Calculated properties

formula  space group  functional  relative change in cell parameter a (%) for a relative volume change of 1%  axial strain ε_b (%) at a volume strain of 1%  percentage change in lattice constant c for a volume change of 1%
Pt2Ge3 (platinum germanide)  Pnma  r²SCAN  0.21  0.61  0.18